Calculated properties

Q: What does DFT-r2SCAN give for SrPbTi2O6 (I4mm)?
A: The harmonic mean of the directional hole effective masses is 0.993 m_0.

Task: estimate the DFT-PBEsol result for PbAl2ZrO6 (I-42m).
Answer: harmonic mean of the directional hole effective masses 0.734 m_0

Q: What does DFT-PBE give for TiSiO4 (P-6m2) (+3% uniaxial deformation along [1-100]) (remark: doubtful)?
A: The harmonic mean of the directional hole effective masses is 1.713 m_0.

Q: What does DFT-r2SCAN give for AlBN2 (Pmc2_1) (+3% uniaxial deformation along [100]) (remark: doubtful)?
A: The harmonic mean of the directional hole effective masses is 1.090 m_0.

Task: estimate the DFT-PBE result for rutile-type SiO2.
Answer: harmonic mean of the directional hole effective masses 1.258 m_0

Task: estimate the DFT-PBEsol result for Sr2HfTiO6 (I4/m) (remark: doubtful).
Answer: harmonic mean of the directional hole effective masses 2.015 m_0

Task: estimate the DFT-PBE result for Sn3GeO8 (Cmmm) (-1% uniaxial strain along [010]).
Answer: harmonic mean of the directional hole effective masses 1.539 m_0

Task: estimate the DFT-r2SCAN result for LaAlSc2O6 (P-3m1).
Answer: harmonic mean of the directional hole effective masses 1.273 m_0

Q: What does rVV10 give for SnGeS2 (Pmn2_1)?
A: The harmonic mean of the directional hole effective masses is 0.367 m_0, the Hill shear modulus is 18.42 GPa, the aggregate Young's modulus Y (VRH) is 46.16 GPa and the Poisson's ratio (Hill) is 0.253.

Q: What does rVV10 give for GeBiSb3Te7 (P3m1) (remark: doubtful: the gap is so narrow that the bands may be inverted)?
A: The harmonic mean of the directional hole effective masses is 0.058 m_0.

Task: estimate the TPSS result for LiNbO3-type ZnSnO3 (R3c) (remark: doubtful).
Answer: harmonic mean of the directional hole effective masses 2.318 m_0

Q: What does DFT-PBEsol give for Al2CS (R3m) (-2.4% isotropic strain within the (0001) plane) (remark: doubtful)?
A: The harmonic mean of the directional hole effective masses is 0.513 m_0.

Task: estimate the rev-vdW-DF2 result for BaPbO2 (Pma2).
Answer: harmonic mean of the directional hole effective masses 0.447 m_0

Q: What does r2SCAN+D3(BJ) give for gamma-Si3N4 (Fd-3m) (-1.6% biaxial strain in the (110) plane) (remark: doubtful)?
A: The harmonic mean of the directional hole effective masses is 0.673 m_0.

Q: What does DFT (LDA) give for HfWO5 (Pmc2_1) (remark: doubtful)?
A: The harmonic mean of the directional hole effective masses is 2.877 m_0.

Task: estimate the DFT-PBE result for beta-Ge3N4 (P6_3/m) (remark: doubtful).
Answer: harmonic mean of the directional hole effective masses 6.972 m_0

Q: What does DFT (LDA) give for W4S5Se3 (Pm) (+1% isotropic strain within the (001) plane)?
A: The harmonic mean of the directional hole effective masses is 0.716 m_0.

Q: What does optB88-vdW give for β-NaS (P6_3/mmc) (under 4 GPa) (remark: doubtful)?
A: The harmonic mean of the directional hole effective masses is 0.895 m_0.

Task: estimate the PBE+D3(BJ) result for WMo3S8 (Pmm2) (biaxially strained by +2.4% in the (010) plane, cell otherwise fixed).
Answer: harmonic mean of the directional hole effective masses 0.638 m_0, elastic strain energy 16.38 meV per atom and mean biaxial stress (tension positive) 6.312 GPa

Q: What does DFT-PBEsol give for NaLiNb2O6 (R3) (+1% isotropic strain within the (11-20) plane) (remark: doubtful)?
A: The harmonic mean of the directional hole effective masses is 3.327 m_0.

Q: What does DFT-PBEsol give for PbTi2SnO6 (P4/mmm)?
A: The harmonic mean of the directional hole effective masses is 0.386 m_0.

Q: What does DFT-PBEsol give for defect chalcopyrite CdAl2S4 (-1.2% isotropic strain within the (110) plane) (remark: doubtful)?
A: The harmonic mean of the directional hole effective masses is 0.634 m_0.

Task: estimate the DFT-r2SCAN result for half-Heusler HfNiSn.
Answer: harmonic mean of the directional hole effective masses 0.506 m_0

Q: What does DFT-PBEsol give for BiAl3O6 (R3)?
A: The harmonic mean of the directional hole effective masses is 1.780 m_0.

Q: What does rev-vdW-DF2 give for Zn3SeTe2 (I-4m2)?
A: The harmonic mean of the directional hole effective masses is 0.180 m_0.

Task: estimate the DFT-PBE result for BaSrHf2O6 (P4/mmm) (+2% uniaxial deformation along [110]) (remark: doubtful).
Answer: harmonic mean of the directional hole effective masses 1.316 m_0

Task: estimate the DFT (LDA) result for FeAsS (P2_1/c) (-4.5% isotropic strain within the (100) plane) (remark: doubtful).
Answer: harmonic mean of the directional hole effective masses 1.479 m_0, elastic strain energy 89.47 meV per atom and mean biaxial stress (tension positive) -25.06 GPa

Task: estimate the DFT (LDA) result for Mo2SeTe3 (P3m1) (+1.5% isotropic strain within the (0001) plane).
Answer: harmonic mean of the directional hole effective masses 1.352 m_0, elastic strain energy 5.401 meV per atom and mean biaxial stress (tension positive) 2.595 GPa

Task: estimate the DFT-PBE result for GeZnO2 (Cmmm) (remark: doubtful).
Answer: harmonic mean of the directional hole effective masses 1.540 m_0

Task: estimate the PBEsol+D3 result for Mg6S5Se (P3m1).
Answer: harmonic mean of the directional hole effective masses 0.713 m_0

Task: estimate the DFT-r2SCAN result for GeSc2Se2Te2 (I-4m2).
Answer: harmonic mean of the directional hole effective masses 0.220 m_0

Task: estimate the DFT-PBE result for Ti3SiO8 (C2/m) (on the lattice of Ge3SiO8).
Answer: harmonic mean of the directional hole effective masses 2.099 m_0